Simulation summary

formula & space group & case & expt. & functional & result \\
\hline
LiNbO2 & Cm & - & - & r2SCAN & density 5.56 g/cc; formation energy with respect to competing phases 163 meV/atom; cohesive energy (E$_{coh}$) 5.87 eV atom⁻¹ \\
BaBe$_3$O$_4$ & P$\bar{6}$2c, no. 190 & - & - & r2SCAN & density 4.39 g/cc; formation energy with respect to competing phases 9 meV/atom; cohesive energy (E$_{coh}$) 6.04 eV atom⁻¹ \\
LiSc$_7$Zn$_8$ & Pm$\bar{3}$m, no. 221 & - & - & r2SCAN & density 4.85 g/cc; formation energy with respect to competing phases 16 meV/atom; cohesive energy (E$_{coh}$) 2.96 eV atom⁻¹; DOS at the Fermi level 0.65 per eV per atom \\
Ge$_7$La$_{14}$Na$_2$Te$_8$ & R$\bar{3}$m, no. 166 & - & - & r2SCAN & density 5.74 g/cc; formation energy with respect to competing phases 29 meV/atom; cohesive energy (E$_{coh}$) 4.74 eV atom⁻¹; DOS at the Fermi level 0.05 per eV per atom \\
PtTe$_8$ & R$\bar{3}$, no. 148 & - & - & r²SCAN+rVV10 & density 7.76 g/cc; formation energy with respect to competing phases 81 meV/atom; cohesive energy (E$_{coh}$) 2.97 eV atom⁻¹; DOS at the Fermi level 0.58 per eV per atom \\
GeNi$_2$Si & P2$_1$/m, no. 11 & - & - & r2SCAN & density 7.18 g/cc; formation energy with respect to competing phases 33 meV/atom; cohesive energy (E$_{coh}$) 4.83 eV atom⁻¹; DOS at the Fermi level 0.27 per eV per atom \\
Li2HgSiO4 & I-42m & - & - & r2SCAN & density 5.74 g/cc; formation energy with respect to competing phases 22 meV/atom; cohesive energy (E$_{coh}$) 4.59 eV atom⁻¹ \\
AlB$_2$Rh$_2$ & Cmmm, no. 65 & - & - & r2SCAN & density 7.95 g/cc; formation energy with respect to competing phases 294 meV/atom; cohesive energy (E$_{coh}$) 5.72 eV atom⁻¹; DOS at the Fermi level 0.37 per eV per atom \\
Mo$_3$Se$_{10}$Te$_2$V$_3$ & P31m, no. 157 & - & - & r2SCAN & density 6.03 g/cc; formation energy with respect to competing phases 72 meV/atom; cohesive energy (E$_{coh}$) 4.08 eV atom⁻¹; DOS at the Fermi level 0.25 per eV per atom \\
As$_4$KNa$_3$Pt$_4$S$_8$ & P1, no. 1 & - & - & rev-vdW-DF2 & density 5.34 g/cc; formation energy with respect to competing phases 16 meV/atom \\
Lu$_2$MnSi$_4$ & Amm2, no. 38 & - & - & r2SCAN & density 7.12 g/cc; formation energy with respect to competing phases 97 meV/atom; cohesive energy (E$_{coh}$) 4.86 eV atom⁻¹; DOS at the Fermi level 0.35 per eV per atom \\
Ge$_3$TaZr$_4$ & I4/mcm, no. 140 & - & - & r2SCAN & density 8.38 g/cc; formation energy with respect to competing phases 46 meV/atom; cohesive energy (E$_{coh}$) 6.08 eV atom⁻¹; DOS at the Fermi level 0.57 per eV per atom \\
Se$_3$Y$_2$ & Immm, no. 71 & - & Se3Y2 (Fddd): density = 5.13 g/cm³ & r²SCAN+rVV10 & density 4.76 g/cc; formation energy with respect to competing phases 14 meV/atom; cohesive energy (E$_{coh}$) 5.53 eV atom⁻¹ \\
Bi$_2$O$_6$SbY & P2/c, no. 13 & - & - & r²SCAN+U & density 7.06 g/cc \\
Cd$_2$MgTe$_4$Zn & P$\bar{4}$m2, no. 115 & - & - & r2SCAN & density 5.17 g/cc; formation energy with respect to competing phases 10 meV/atom; cohesive energy (E$_{coh}$) 2.48 eV atom⁻¹ \\
N$_2$O$_6$Sr & P2$_1$/c, no. 14 & - & N2O6Sr (Pa-3): density = 2.99 g/cm³ (288 to 298 K) & r²SCAN+rVV10 & density 2.96 g/cc; formation energy with respect to competing phases 36 meV/atom; cohesive energy (E$_{coh}$) 4.38 eV atom⁻¹ \\
NiPtSn & P63/mmc & - & - & r2SCAN & density 13.59 g/cc; formation energy with respect to competing phases 155 meV/atom; cohesive energy (E$_{coh}$) 4.75 eV atom⁻¹; DOS at the Fermi level 0.46 per eV per atom \\
Lu$_8$O$_{11}$ & Cc, no. 9 & - & - & PBEsol & density 9.51 g/cc; formation energy with respect to competing phases 28 meV/atom \\
Ba$_2$C$_9$Sr$_4$ & C2/m, no. 12 & - & - & r2SCAN & density 4.41 g/cc; formation energy with respect to competing phases 14 meV/atom; cohesive energy (E$_{coh}$) 5.46 eV atom⁻¹ \\
HgSn12Se24 & R-3 & - & - & r²SCAN+rVV10 & density 5.88 g/cc; formation energy with respect to competing phases 31 meV/atom; cohesive energy (E$_{coh}$) 3.30 eV atom⁻¹; DOS at the Fermi level 0.30 per eV per atom \\
B$_{16}$Cu$_{15}$RhS$_{16}$Se$_{16}$ & P1, no. 1 & - & - & r²SCANh & density 5.03 g/cc \\
Ca2MgB12O21 & Pm & - & - & r2SCAN & density 3.27 g/cc; cohesive energy (E$_{coh}$) 6.61 eV atom⁻¹ \\
O$_6$SrTa$_2$ & P4$_2$/mnm, no. 136 & - & - & r2SCAN & density 7.56 g/cc; formation energy with respect to competing phases 153 meV/atom; cohesive energy (E$_{coh}$) 7.00 eV atom⁻¹ \\
As$_7$Ba$_8$Cu$_4$O$_{32}$P & Pm, no. 6 & - & - & r²SCAN+U & density 4.52 g/cc; formation energy with respect to competing phases 3 meV/atom \\
CsInPt$_4$Sn$_4$ & P$\bar{6}$m2, no. 187 & - & - & r²SCAN+rVV10 & density 10.19 g/cc; formation energy with respect to competing phases 103 meV/atom; cohesive energy (E$_{coh}$) 4.66 eV atom⁻¹; DOS at the Fermi level 0.58 per eV per atom \\
La$_2$Y & I4/mmm, no. 139 & non-spin-polarized & - & r²SCAN+rVV10 & density 5.77 g/cc; cohesive energy (E$_{coh}$) 4.22 eV atom⁻¹; DOS at the Fermi level 1.961 per eV per atom \\
KN$_9$O$_2$Zr$_{10}$ & P$\bar{3}$m1, no. 164 & non-spin-polarized & - & r2SCAN & density 6.72 g/cc; cohesive energy (E$_{coh}$) 6.91 eV atom⁻¹; DOS at the Fermi level 0.219 per eV per atom \\
CsRbTe$_2$ & Pmc2$_1$, no. 26 & - & - & r²SCAN+rVV10 & density 4.74 g/cc; formation energy with respect to competing phases 9 meV/atom; cohesive energy (E$_{coh}$) 2.71 eV atom⁻¹ \\
RbTaTeO6 & P4122 & - & - & r2SCAN & density 5.98 g/cc; formation energy with respect to competing phases -82 meV/atom; cohesive energy (E$_{coh}$) 5.26 eV atom⁻¹ \\
Fe$_3$LaPt$_2$ & P6/mmm, no. 191 & - & - & r2SCAN & density 11.09 g/cc; formation energy with respect to competing phases 184 meV/atom; cohesive energy (E$_{coh}$) 5.29 eV atom⁻¹; DOS at the Fermi level 0.92 per eV per atom \\
As$_2$Cd$_2$Sr & P$\bar{3}$m1, no. 164 & - & - & r²SCAN+rVV10 & density 6.04 g/cc; formation energy with respect to competing phases -92 meV/atom; cohesive energy (E$_{coh}$) 2.93 eV atom⁻¹ \\
AsOYZn & R$\bar{3}$m, no. 166 & - & - & r²SCAN+rVV10 & density 5.92 g/cc; formation energy with respect to competing phases 12 meV/atom; cohesive energy (E$_{coh}$) 5.03 eV atom⁻¹ \\